DFT results

Within GGA-PBEsol, F6 In1 Mo1 Zn1 (space group P312) is found to have an elastic stiffness constant C33 of 35.24 GPa, an elastic stiffness constant C44 of 10.46 GPa, a maximum atom-resolved spin moment of 1.916 μ_B, a Poisson's ratio (Hill) of 0.360, a longitudinal acoustic velocity (polycrystalline average) of 3.467 km s⁻¹ and a transverse sound velocity vt of the polycrystalline aggregate of 1.621 km s⁻¹.

Within HSE06 hybrid DFT, Ni1 Si2 Y1 Zn1 (space group I-4m2) is found to have an elastic stiffness constant C33 of 232.4 GPa, an elastic stiffness constant C44 of 97.39 GPa, a Poisson's ratio (Hill) of 0.232, a longitudinal acoustic velocity (polycrystalline average) of 6.356 km s⁻¹, a transverse sound velocity vt of the polycrystalline aggregate of 3.756 km s⁻¹ and a Debye temperature from elastic wave velocities of 494.7 K.

Ge1 La2 Ni2 P1 (space group P-6m2) was studied in GGA-PBEsol, where its elastic stiffness constant C33 equals 144.2 GPa, its elastic stiffness constant C44 equals 47.50 GPa, its direction-averaged ωp equals 2.859 eV, its ab-plane unscreened plasma frequency equals 3.417 eV, its intraband plasma frequency ωp (E ∥ c) equals 1.084 eV and its direction-averaged ρλ equals 23.81 10⁻¹⁶ Ω m².

Ge2 La1 Ni2 Zr1 (space group P-3m1) was studied in HSE06 hybrid DFT, where its elastic stiffness constant C33 equals 180.7 GPa, its elastic stiffness constant C44 equals 59.05 GPa, its Poisson's ratio (Hill) equals 0.260, its longitudinal acoustic velocity (polycrystalline average) equals 5.247 km s⁻¹, its transverse sound velocity vt of the polycrystalline aggregate equals 2.988 km s⁻¹ and its Debye temperature from elastic wave velocities equals 375.3 K.

Lu2 Mg1 O1 Y1 (space group P4/mmm) was studied in GGA-PBEsol, where its elastic stiffness constant C33 equals 149.9 GPa, its elastic stiffness constant C44 equals 55.65 GPa, its direction-averaged ωp equals 3.159 eV, its ab-plane unscreened plasma frequency equals 3.124 eV, its intraband plasma frequency ωp (E ∥ c) equals 3.229 eV and its direction-averaged ρλ equals 21.02 10⁻¹⁶ Ω m².

Within GGA-PBEsol, Mo1 Ta2 (space group P-3m1) is found to have an elastic stiffness constant C33 of 301.0 GPa, an elastic stiffness constant C44 of 63.51 GPa, a direction-averaged ωp of 6.997 eV, an ab-plane unscreened plasma frequency of 7.104 eV, an intraband plasma frequency ωp (E ∥ c) of 6.777 eV and a direction-averaged ρλ of 6.179 10⁻¹⁶ Ω m².

Li1 Pd1 Zr4 (space group P4/mmm) was studied in GGA-PBEsol, where its elastic stiffness constant C33 equals 69.73 GPa, its elastic stiffness constant C44 equals 60.31 GPa, its Poisson's ratio (Hill) equals 0.275, its longitudinal acoustic velocity (polycrystalline average) equals 4.336 km s⁻¹, its transverse sound velocity vt of the polycrystalline aggregate equals 2.417 km s⁻¹ and its Debye temperature from elastic wave velocities equals 295.7 K.

MgGeN2 (space group I-42d) was studied in GGA-PBEsol, where its elastic stiffness constant C33 equals 176.9 GPa, its elastic stiffness constant C44 equals 136.1 GPa, its highest Gamma-point phonon wavenumber of the calculated cell equals 736.0 1/cm, its Poisson's ratio (Hill) equals 0.284, its longitudinal acoustic velocity (polycrystalline average) equals 7.721 km s⁻¹ and its transverse sound velocity vt of the polycrystalline aggregate equals 4.242 km s⁻¹.

Within GGA-PBEsol, LiBeP (space group P-6m2) is found to have an elastic stiffness constant C33 of 59.01 GPa, an elastic stiffness constant C44 of 4.31 GPa and a Poisson's ratio (Hill) of 0.291.

Within GGA-PBEsol, LaTi2Ge4 (space group I4/mmm) is found to have an elastic stiffness constant C33 of 195.9 GPa, an elastic stiffness constant C44 of 41.74 GPa, a Poisson's ratio (Hill) of 0.280, a longitudinal acoustic velocity (polycrystalline average) of 5.058 km s⁻¹, a transverse sound velocity vt of the polycrystalline aggregate of 2.795 km s⁻¹ and a Debye temperature from elastic wave velocities of 353.0 K.

In2 Ir2 Sr1 (space group I4/mmm) was studied in HSE06 hybrid DFT, where its elastic stiffness constant C33 equals 183.2 GPa, its elastic stiffness constant C44 equals 38.69 GPa, its Poisson's ratio (Hill) equals 0.344, its longitudinal acoustic velocity (polycrystalline average) equals 3.890 km s⁻¹, its transverse sound velocity vt of the polycrystalline aggregate equals 1.897 km s⁻¹ and its Debye temperature from elastic wave velocities equals 225.1 K.

Within GGA-PBEsol, Al1 Ga3 N3 P1 (space group R3m) is found to have an elastic stiffness constant C33 of 292.6 GPa, an elastic stiffness constant C44 of 70.14 GPa, a Poisson's ratio (Hill) of 0.268, a calculated Vickers hardness (empirical relation) of 12.34 GPa, a longitudinal acoustic velocity (polycrystalline average) of 7.266 km s⁻¹ and a transverse sound velocity vt of the polycrystalline aggregate of 4.092 km s⁻¹.

RuPt2CuAl2 (space group P-4m2) was studied in HSE06 hybrid DFT, where its elastic stiffness constant C33 equals 196.0 GPa, its elastic stiffness constant C44 equals 44.31 GPa, its Poisson's ratio (Hill) equals 0.409, its longitudinal acoustic velocity (polycrystalline average) equals 4.471 km s⁻¹, its transverse sound velocity vt of the polycrystalline aggregate equals 1.755 km s⁻¹ and its Debye temperature from elastic wave velocities equals 232.3 K.

Within r2SCAN meta-GGA, Zr2PdCu2 (space group I4/mmm) is found to have an elastic stiffness constant C33 of 178.6 GPa, an elastic stiffness constant C44 of 50.17 GPa and a Poisson's ratio (Hill) of 0.435.

Within rVV10, Hf1 S3 Se7 Ti4 (space group P3m1) is found to have an elastic stiffness constant C33 of 40.26 GPa, an elastic stiffness constant C44 of 12.17 GPa and a Poisson's ratio (Hill) of 0.246.

In1 N2 Sc1 (space group P3m1) was studied in GGA-PBEsol, where its elastic stiffness constant C33 equals 157.4 GPa, its elastic stiffness constant C44 equals 48.92 GPa, its Poisson's ratio (Hill) equals 0.348, its longitudinal acoustic velocity (polycrystalline average) equals 6.176 km s⁻¹, its transverse sound velocity vt of the polycrystalline aggregate equals 2.980 km s⁻¹ and its Debye temperature from elastic wave velocities equals 407.2 K.